DD-PBE0 on HSE06 geometries run on 4H-SiC, P dopant on a Si site neighboring the N interstitial, 4H polytype, charge +1, spin 1/2, on the quasi-cubic site of Si, about C1 symmetry, nucleus: C with 4 Si at 1.86 to 1.88 Å, 2.83 Å from the atom with the most spin, mean of 2 alike finished: A_iso(¹³C) = 12.9 MHz, b(¹³C) (where A∥ = a + 2b) = 2.58 MHz, integrated spin magnetization in the atom's Voronoi volume = 0.023 electrons